Calculated properties

amorphous InGaZnO4 (cooled at 3 K/ps), O atom (bonded to 2 In and 1 Ga; 3.25 Å from the defect) at an O vacancy holding one H (charge +1; as H on metal; the missing O was bonded to 2 In and 1 Zn; nearest metals Zn at 1.8 Å, In at 2.1 Å, In at 2.1 Å, Ga at 3.3 Å and Zn at 3.5 Å); LAK on r2SCAN geometries (remark: such values missed their lab check; a learned potential made the glass); oxygen-17 quadrupolar coupling C_Q: 5.18 MHz
a-In-Zn-O (cation ratio In:Zn = 1:1), O atom (bonded to 1 In and 3 Zn; 2.71 Å from the defect) at an O vacancy (charge +2; the missing O was bonded to 3 In; nearest metals In at 1.9 Å, In at 2.1 Å, In at 2.6 Å, Zn at 2.9 Å and Zn at 3.3 Å); HSE06 on r2SCAN geometries (remark: such values missed their lab check; a learned potential made the glass); oxygen-17 quadrupolar coupling C_Q: -2.07 MHz
amorphous In-Ga-Zn oxide (In:Ga:Zn = 3:1:1), O atom (bonded to 3 In and 1 Zn; 2.84 Å from the defect) at an O vacancy holding two H (charge 0; as two H on metals; the missing O was bonded to 3 In and 1 Ga; nearest metals Ga at 1.8 Å, In at 2.3 Å, In at 2.7 Å, In at 2.7 Å and In at 3.4 Å); r2SCAN (remark: such values missed their lab check; a learned potential made the glass; the sign means little, as η is near 1); oxygen-17 quadrupolar coupling C_Q: 1.94 MHz; EFG tensor asymmetry: 0.93
amorphous In-Ga-Zn-O (In:Ga:Zn = 1:1:4), O atom (bonded to 4 Zn; 3.76 Å from the defect) at interstitial H (charge +1; as a hydroxyl; nearest metals Zn at 2.5 Å, Zn at 2.5 Å, Zn at 2.6 Å, Zn at 2.7 Å and Ga at 3.2 Å); r2SCAN (remark: such values missed their lab check; a learned potential made the glass); oxygen-17 quadrupolar coupling C_Q: 2.04 MHz; EFG tensor asymmetry: 0.15
amorphous In-Ga-Zn-O (In:Ga:Zn = 5:1:6), O atom (bonded to 3 In and 1 Ga; to 2 In and 1 Ga without the defect; 3.21 Å from the defect) at an O vacancy (charge 0; the missing O was bonded to 1 In, 1 Ga and 1 Zn; nearest metals Zn at 1.5 Å, Ga at 1.7 Å, In at 2.7 Å, Zn at 3.2 Å and Zn at 3.4 Å); HSE06 on r2SCAN geometries (remark: such values missed their lab check; a learned potential made the glass; it may ionize in a larger cell); oxygen-17 quadrupolar coupling C_Q: -3.73 MHz
amorphous In-Ga-Zn oxide (In:Ga:Zn = 4:1:1), O atom (bonded to 3 In and 1 Zn; 2.64 Å from the defect) at an O vacancy holding one H (charge +1; as H on metal; the missing O was bonded to 3 In and 1 Zn; nearest metals Zn at 1.9 Å, In at 2.1 Å, In at 2.2 Å, In at 2.4 Å and In at 3.6 Å); LAK on r2SCAN geometries (remark: such values missed their lab check; a learned potential made the glass); oxygen-17 quadrupolar coupling C_Q: 4.65 MHz
amorphous In-Ga-Zn oxide (In:Ga:Zn = 3:1:2), O atom (bonded to 3 In and 1 Zn; 3.45 Å from the defect) at an O vacancy (charge +2; the missing O was bonded to 2 In and 1 Zn; nearest metals Zn at 2.0 Å, In at 2.3 Å, In at 2.6 Å, Ga at 3.2 Å and Zn at 3.3 Å); HSE06 on r2SCAN geometries (remark: such values missed their lab check; a learned potential made the glass); oxygen-17 quadrupolar coupling C_Q: 4.57 MHz
amorphous In-Ga-Zn-O (In:Ga:Zn = 2:1:3), O atom (bonded to 3 In; to 3 In and 1 Zn without the defect; 1.52 Å from the defect) at an O vacancy holding two H (charge +2; as one H on metal and a hydroxyl; the missing O was bonded to 1 In and 2 Zn; nearest metals Zn at 1.9 Å, In at 2.2 Å, Zn at 2.4 Å, In at 3.1 Å and Zn at 3.6 Å); HSE06 on r2SCAN geometries (remark: such values missed their lab check; a learned potential made the glass); oxygen-17 quadrupolar coupling C_Q: 3.89 MHz
amorphous In-Ga-Zn-O (In:Ga:Zn = 4:2:3), O atom (bonded to 3 In and 1 Ga; 3.94 Å from the defect) at interstitial H (charge -1; as a hydroxyl; nearest metals Ga at 2.4 Å, Zn at 2.6 Å, Zn at 2.8 Å, In at 2.9 Å and Ga at 3.0 Å); HSE06 on r2SCAN geometries (remark: such values missed their lab check; a learned potential made the glass; metals trap two of the electrons, and in HSE06 such forms are almost never as stable as charge +1); oxygen-17 quadrupolar coupling C_Q: 1.94 MHz
amorphous In2O3, O atom (bonded to 4 In; 3.09 Å from the defect) at interstitial H (charge -1; as a hydroxyl; nearest metals In at 2.6 Å, In at 2.7 Å, In at 2.8 Å, In at 2.9 Å and In at 2.9 Å); HSE06 on r2SCAN geometries (remark: such values missed their lab check; a learned potential made the glass; it may ionize in a larger cell; metals trap two of the electrons, and in HSE06 such forms are almost never as stable as charge +1; includes a lasting rearrangement of the glass); oxygen-17 quadrupolar coupling C_Q: 3.67 MHz
amorphous In-Ga-Zn oxide (In:Ga:Zn = 2:2:1), O atom (bonded to 1 In and 2 Ga at 1.85 to 2.18 Å), defect-free, quenched sample 3; LAK on r2SCAN geometries (remark: such values missed their lab check; a learned potential made the glass); oxygen-17 quadrupolar coupling C_Q: 4.02 MHz
amorphous Ga-Zn oxide (Ga:Zn = 1:1), O atom (bonded to 3 Zn at 1.84 to 1.94 Å), defect-free, quenched sample 1; LAK on r2SCAN geometries (remark: such values missed their lab check; a learned potential made the glass); oxygen-17 quadrupolar coupling C_Q: 3.68 MHz